Calculated properties

Compound & Symmetry & Case & Theory & Remark & Result & experiment \\
\hline
Sn₃Ge₃N₈ & P6̄, #174 & - & MACE-MPA-0 (machine-learned potential) & - & volume 15 Å³ per atom & - \\
AlVC2 & P63mc & - & DFT-PBEsol & doubtful & mean electronic relative permittivity 18.41 & - \\
La3YAl4O12 & Im-3m & - & DFT-PBEsol & doubtful: the cell and its end members may not have kept one structure & energy of mixing from LaAlO3 and YAlO3 in the Pm-3m structure 3.051 meV/atom & - \\
AuCuSn₈ & C222, #21 & (010) surface, t_film = 12.2 Å & DFT-PBE & - & surface energy 0.3 J/m² & - \\
RuNiGeSi & P2₁/m, #11 & - & DFT-PBE & - & lattice constant a 5.467 Å; lattice constant b 3.136 Å; lattice constant c 6.468 Å; density 7.801 g/cm³; mean distance to the nearest neighbour 2.378 Å; β of the conventional cell 90.21 ° & - \\
hexagonal ReB₂ & P6₃/mmc, #194 & (101̄0) surface, t_film = 7.6 Å & DFT-PBE & - & mean distance to the nearest neighbour 1.908 Å; distance between the film's outermost nuclei 5.581 Å; shortest distance between two atoms 1.725 Å & - \\
Ti₂SiGe & Pmn2₁, #31 & (100) surface, t_film = 5.5 Å & DFT-PBEsol & - & calculated band gap 0.0 eV & - \\
Y₂ScAlO₆ & R3̄, #148 & (112̄0) surface, t_film = 5.5 Å & DFT (LDA) & - & ionization potential 6.4 eV & - \\
MgSn₃Se₄ & Pm3̄m, #221 & - & DFT-PBE & - & formation energy -0.6 eV per atom & - \\
AgPS3 & C2/m & (010) surface, 10.1 Å film & DFT-PBEsol & - & ionization potential 5.4 eV & - \\
TlInBi₂ & Pmma, #51 & (100) surface, t_film = 4.8 Å & revPBE & - & calculated band gap 0.0 eV & - \\
P & - & ultrathin sheet & WC & - & electron affinity 4.1 eV & - \\
Hf₂N₂ClBr & R3m, #160 & ultrathin sheet, layer number N = 1 & r²SCAN+rVV10 & - & calculated band gap 2.5 eV & - \\
InBP2 & - & (11-20) film, about 7 Å thick (on the ordered crystal's own axes), with As for the outermost P & DFT-PBEsol & - & calculated smallest direct gap 0.733 eV & - \\
orthorhombic NiGe & - & (010) surface, t_film = 5.2 Å & DFT-PBE & - & density of states within about 0.4 eV of the Fermi level 0.551 states/eV per atom & - \\
ScNbO₄ & I4₁/a, #88 & - & DFT-PBE & - & lattice constant a 5.032 Å; lattice constant c 10.63 Å; density 4.980 g/cm³; mean distance to the nearest neighbour 1.939 Å; shortest distance between two atoms 1.892 Å & - \\
ScAlO₃ & R3c, #161 & - & DFT-PBEsol & - & calculated band gap 4.7 eV & - \\
TaGe2 & P6222 & - & PET-MAD-S 1.6 (machine-learned potential) & - & elastic constant C44 112.9 GPa & - \\
GeSiC₂ & P6̄m2, #187 & neutral carbon vacancy (V(C)) (next to 3 Si), 36-atom supercell & r²SCAN+rVV10 & - & net spin moment of the cell 2 μB; largest spin moment on one atom 0.115 μB & - \\
cubic ZrO₂ & Fm3̄m, #225 & - & HSE06@PBE & - & calculated widest gap near the Fermi level 5.332 eV; calculated gap between filled and empty levels 5.332 eV & band gap = 5.8 eV (cubic fluorite, indirect) \\
rocksalt YSb & - & (001) surface, t_film = 9.3 Å & revPBE & - & work function 3.8 eV & - \\
brucite MgH₂O₂ & - & ultrathin sheet, 3 monolayers & rev-vdW-DF2 & - & ionization potential 4.6 eV & - \\
HfVGe & - & (001) thin film, thickness ≈ 7 Å, indices referred to the ordered cell, Pb substituted for the outermost Ge & MS2 & - & density of states within about 0.2 eV of the Fermi level 1.199 states/eV per atom & - \\
Heusler LuAu₂In & - & - & DFT (r2SCAN) & - & density of states within about 0.4 eV of the Fermi level 0.354 states/eV per atom & - \\
Mo₂Re & Fmmm, #69 & (100) surface, t_film = 4.7 Å & vdW-DF-cx & - & density of states within about 0.2 eV of the Fermi level 1.379 states/eV per atom & - \\
BaAu₂O₄ & I4₁/a, #88 & neutral barium vacancy (V(Ba)), 28-atom supercell & PBE+D3 & - & net spin moment of the cell 0.000 μB; largest spin moment on one atom 0.000 μB & - \\
CrTe & Fm-3m & (001) surface, 17.2 Å film & DFT-PBE & - & net magnetic moment 2.0 μB per atom & - \\
wurtzite CdTe & - & (112̄0) surface, t_film = 4.7 Å & DFT-PBE & - & ionization potential 5.6 eV & CdTe (F-43m): ionisation energy = 5.7 eV \\
NbW₂CN₂ & Cm, #8 & - & DFT-PBEsol & - & formation energy -0.7 eV per atom & - \\
TiSi & Cmmm & (010) surface, 8.4 Å film & DFT-PBE & - & work function 3.6 eV & - \\
beta-GaSe & P63/mmc & sheet, 1 layer & optB86b-vdW & - & ionization potential 6.0 eV & GaSe (phase not stated): ionisation energy = 5.4 eV \\
H4MnO2BrCl & Cm & - & revTPSS & not the ground state; doubtful & hole mass (harmonic mean over directions) 1.859 m_e & - \\